| Compound | Space group | Theory | Remark | Result |
|---|---|---|---|---|
| ZrMoN (001) surface | #129 | PET-MAD, on structures that it relaxed and DFT didn't | on (001), next to N and Zr | MLIP activation barrier Ea for H₂ dissociation from the gas phase at MLIP-optimized geometries 0.91 eV; energy of the H₂ dissociation transition state, optimised and evaluated with a machine-learned interatomic potential 0.91 eV; H₂ dissociation final-state energy EFS (adjacent fragments, ML potential energies and geometries) 0.85 eV |
| Mo₅As₄ (110) surface | #87 | PET-MAD, on structures that it relaxed and DFT didn't | on (110), with the saddle 0.05 eV below the gas | MLIP activation barrier Ea for H₂ dissociation from the gas phase at MLIP-optimized geometries 0.00 eV |
| LiCd₃ (101̄0) surface | #194 | PET-MAD, on structures that it relaxed and DFT didn't | on (10−10), next to Cd and Li | MLIP activation barrier Ea for H₂ dissociation from the gas phase at MLIP-optimized geometries 1.20 eV; energy of the H₂ dissociation transition state, optimised and evaluated with a machine-learned interatomic potential 1.20 eV; H₂ dissociation final-state energy EFS (adjacent fragments, ML potential energies and geometries) 0.43 eV |
| Gd₄Co₃Ga₁₆ (001) surface | #123 | PET-MAD, on structures that it relaxed and DFT didn't | on the CoGa4 side of (001), nearest to Co | MLIP activation barrier Ea for H₂ dissociation from the gas phase at MLIP-optimized geometries 0.24 eV; energy of the H₂ dissociation transition state, optimised and evaluated with a machine-learned interatomic potential 0.24 eV |
| Cr₃GaN (100) surface | #115 | PET-MAD, on structures that it relaxed and DFT didn't | on the CrGa side of (100), with the saddle 0.35 eV below the gas | MLIP activation barrier Ea for H₂ dissociation from the gas phase at MLIP-optimized geometries 0.00 eV |
| UNiRu₂ (111) surface | #123 | PET-MAD, on structures that it relaxed and DFT didn't | on (111) | MLIP activation barrier Ea for H₂ dissociation from the gas phase at MLIP-optimized geometries 0.00 eV |
| Zr₄Zn₂N (111) surface | #227 | PET-MAD, on structures that it relaxed and DFT didn't | on the Zr side of (111), with the saddle 0.36 eV below the gas | MLIP activation barrier Ea for H₂ dissociation from the gas phase at MLIP-optimized geometries 0.00 eV |
| BaCoO₂ (010) surface | #63 | PET-MAD, on structures that it relaxed and DFT didn't | on (010), next to Ba and O | MLIP activation barrier Ea for H₂ dissociation from the gas phase at MLIP-optimized geometries 0.89 eV; activation energy for H₂* dissociation (ML potential energies and geometries) 1.14 eV; energy of the H₂ dissociation transition state, optimised and evaluated with a machine-learned interatomic potential 0.89 eV |
| CaIrO₃ (010) surface | #63 | PET-MAD, on structures that it relaxed and DFT didn't | on (010), next to Ca and O | MLIP activation barrier Ea for H₂ dissociation from the gas phase at MLIP-optimized geometries 0.19 eV; activation energy for H₂* dissociation (ML potential energies and geometries) 0.31 eV; energy of the H₂ dissociation transition state, optimised and evaluated with a machine-learned interatomic potential 0.19 eV; H₂ dissociation final-state energy EFS (adjacent fragments, ML potential energies and geometries) -0.60 eV |
| La₂GdO₃ (101̄2) surface | #164 | PET-MAD, on structures that it relaxed and DFT didn't | on (10−12) | MLIP activation barrier Ea for H₂ dissociation from the gas phase at MLIP-optimized geometries 0.00 eV |
| orthorhombic Ni₄Nb₂O₉ (100) surface | #60 | PET-MAD, on structures that it relaxed and DFT didn't | on (100), next to Ni and O | MLIP activation barrier Ea for H₂ dissociation from the gas phase at MLIP-optimized geometries 0.435 eV; activation energy for H₂* dissociation (ML potential energies and geometries) 0.58 eV; energy of the H₂ dissociation transition state, optimised and evaluated with a machine-learned interatomic potential 0.43 eV; H₂ dissociation final-state energy EFS (adjacent fragments, ML potential energies and geometries) -0.03 eV |
| VMn₃P₄ (101) surface | #6 | PET-MAD, on structures that it relaxed and DFT didn't | on the second side of (101), with the saddle 0.52 eV below the gas | MLIP activation barrier Ea for H₂ dissociation from the gas phase at MLIP-optimized geometries 0.00 eV |
| Ba₄ZnO (100) surface | #63 | PET-MAD, on structures that it relaxed and DFT didn't | on (100), next to Ba | MLIP activation barrier Ea for H₂ dissociation from the gas phase at MLIP-optimized geometries 0.14 eV; energy of the H₂ dissociation transition state, optimised and evaluated with a machine-learned interatomic potential 0.14 eV |